DFT results

Ag$_{5}$Mg$_{12}$Ba$_{2}$ (space group R-3m) by r2SCAN -> interband ε2 (3 eV) 6.9, interband ε2 (5 eV) 2.0
Pt$_{2}$RhLa$_{2}$Ca$_{2}$ (space group C2/m) by r2SCAN -> interband ε2 (3 eV) 8.6, interband ε2 (5 eV) 7.0
Ir$_{2}$TiHfLa (space group I-4m2) by r2SCAN -> interband ε2 (3 eV) 14, interband ε2 (5 eV) 12
ZnAuPtPd (space group P4mm) by r2SCAN -> interband ε2 (0.5 eV) 27, interband ε2 (0.75 eV) 17, interband ε2 (1 eV) 15, interband ε2 (1.25 eV) 16, interband ε2 (1.5 eV) 20, interband ε2 (2 eV) 19
Zn$_{3}$Ni$_{2}$Ti$_{3}$ (space group P-62m) by r2SCAN -> interband ε2 (0.5 eV) 84, interband ε2 (0.75 eV) 37, interband ε2 (1 eV) 29, interband ε2 (1.25 eV) 34, interband ε2 (1.5 eV) 32, interband ε2 (2 eV) 22
Au$_{2}$AgBa$_{2}$ (space group Immm) by r2SCAN -> interband ε2 (3 eV) 5.9, interband ε2 (5 eV) 5.0
AuSe$_{3}$ (space group Pnma) by r2SCAN+rVV10 -> interband ε2 (0.5 eV) 16, interband ε2 (0.75 eV) 8.7, interband ε2 (1 eV) 5.7, interband ε2 (1.25 eV) 5.9, interband ε2 (1.5 eV) 9.3, interband ε2 (2 eV) 8.5
YAg2Zn2 (space group C2/m) by r2SCAN -> interband ε2 (3 eV) 12, interband ε2 (5 eV) 5.7
Rh$_{4}$NiSc$_{5}$ (space group P4/mmm) by r2SCAN -> interband ε2 (0.5 eV) 92, interband ε2 (0.75 eV) 45, interband ε2 (1 eV) 30, interband ε2 (1.25 eV) 22, interband ε2 (1.5 eV) 15, interband ε2 (2 eV) 9.1
ZnCu$_{2}$ (space group Cmmm) by r2SCAN -> interband ε2 (0.5 eV) 74, interband ε2 (0.75 eV) 19, interband ε2 (1 eV) 6.4, interband ε2 (1.25 eV) 3.1, interband ε2 (1.5 eV) 1.9, interband ε2 (2 eV) 1.6
Ti6GaGe (space group P-6m2) by r2SCAN -> interband ε2 (3 eV) 13, interband ε2 (5 eV) 8.2
RhPdGa2 (space group P4/mmm) by r2SCAN -> interband ε2 (0.5 eV) 27, interband ε2 (0.75 eV) 17, interband ε2 (1 eV) 18, interband ε2 (1.25 eV) 21, interband ε2 (1.5 eV) 14, interband ε2 (2 eV) 12